* ordered ZnS0.6Se0.4 (11-20) [R3m], d_slab = 7.7 Å: LDA (remark: doubtful: it includes the strain energy of another functional's geometry) surface energy 0.6 J/m²
* NbVAsP [Imm2]: PBE (remark: doubtful) Fermi-surface average of vF 2.526 10⁵ m/s
* Ti2BC (010) [P2_1/m], d_slab = 9.1 Å: r²SCAN DOS within ~0.2 eV of EF 0.465 states/eV per atom
* In2TeSe [Cm], sheet, 1 layer: LDA electron affinity (EA) 4.6 eV
* Ge4TeS3Se4, atomically thin sheet: PBEsol theoretical band gap 0.0 eV
* orthorhombic platinum monosilicide [Pnma], Ag incorporated on the Pt sublattice (AgPt), 25% Ag doping: PBEsol DOS within ~0.4 eV of EF 0.311 states/eV per atom
* tistarite (titanium sesquioxide): RPBE enthalpy of formation -2.8 eV/atom; vs observed: formation enthalpy = -1520 kJ/mol (α, 298 K)
* Ge4SnSiN8 [R3m], neutral vacant Ge site (VGe) (4-fold site), 28-atom supercell: r²SCAN M_tot per cell 4 μ_B, maximum spin magnetic moment on a single atom 0.637 μ_B